Calculated properties

Formula  Space group  Case  Method  Work function φ [eV]
tetragonal Cu₂Si₂Sr  I4/mmm  (103) slab  r2SCAN  3.49
NiAs-type titanium monoantimonide  P6₃/mmc  (202̄3) slab  r2SCAN  4.25
Mn2Pd4AlSn  R-3m  (11-20) surface  r2SCAN  4.48
orthorhombic AlC₂V₅  Immm  (103) slab  r2SCAN  4.93
V3N2  R-3c  (11-26) surface  r2SCAN  3.81
tetragonal SbSc₅Te₄  I4/m  (001) slab  r²SCAN+rVV10  3.23
orthorhombic AsS₂Y₄  Cmcm  (012) slab  r2SCAN  3.55
tetragonal AgHf  P4/nmm  (001) slab  r2SCAN  4.16